First-principles data

DFT-LDA predicts that Ce:ZrO₂ in the antipolar Pbca phase, 6.25 cation% Ce (zero stress, one Zr₃₀Ce₂O₆₄ special quasirandom structure (SQS)) (remark: not checked against measurements) has an energy relative to the polar Pca21 phase of -9.1 meV per formula unit.
DFT-LDA gives antipolar orthorhombic (Pbca) ZrO2 with Ti on 6.25% of the cation sites (stress-free, one quasi-random Zr30Ti2O64 cell) (remark: not checked against measurements) an energy relative to the polar Pca21 phase of -11.2 meV per formula unit.